crystal & space group & system & functional & remark & result \\
\hline
C4H4GaI3N2 & P-1 & at 6 GPa & r2SCAN+D3(BJ) & - & calculated band gap Eg 2.13 eV \\
tetragonal yttrium cobalt silicide (YCo2Si2) & I4/mmm & at p = 10 GPa & OFR2 & - & calculated band gap Eg 0.00 eV \\
orthorhombic HfN8O4Zr7 & Imm2 & - & PBEsol+U & - & calculated band gap Eg 1.50 eV \\
cubic strontium copper oxide (SrCu7O12) & Im-3 & - & MACE-MPA-0 (machine-learned potential) & without LO-TO splitting & highest optical phonon frequency at Γ 502 cm-1 \\